Simulation summary

compound, symmetry, case, theory, remark, quadrupole coupling eQVzz/h of ¹¹⁵In [MHz]
monoclinic IGZO, "P2/m, No. 10", "Si–O complex (Si_Ga–O_i), Ga and Zn ordered in rows, charge 0, spin 1/2, about C1 symmetry, nucleus: In with 6 O at 2.14 to 2.26 Å, 3.59 Å from the atom with the most spin", PBEsol on HSE06 geometries, "this charge is never the stable one; the sign means little, as η is near 1", -166